{"formula": "TiCu2Ge", "sg": "P4/mmm", "case": "neutral O interstitial, 32-atom cell, from the pure elements", "xc": "SevenNet-l3i5 (machine-learned potential)", "formation energy [eV]": -2.7}
{"formula": "Zr2Ge", "sg": "P31m", "case": "neutral Ge monovacancy (VGe) (site 1 of 2), simulation box of 27 atoms", "xc": "PBEsol", "electronic DOS in a window of about ±0.4 eV centered on the Fermi energy [states/eV per atom]": 0.874}